Simulation summary

compound & space group & system & method & result \\
\hline
epsilon-HfH$_{2}$ & I4/mmm & - & DFT-PBE & density of states within about 0.4 eV of the Fermi level 0.185 states/eV per atom \\
IrNi$_{3}$ & R-3m & - & DFT-PBE & density of states within about 0.4 eV of the Fermi level 1.556 states/eV per atom; spin polarisation near the Fermi level -40.65 %; largest spin moment on one atom 0.718 μB \\
LaYNi$_{2}$C$_{4}$ & Pmm2 & 2 + 2 superlattice & DFT-PBE & density of states within about 0.4 eV of the Fermi level 0.382 states/eV per atom \\
HfZrH$_{4}$ & R-3m & - & r2SCAN+SOC & density of states within about 0.4 eV of the Fermi level 0.255 states/eV per atom \\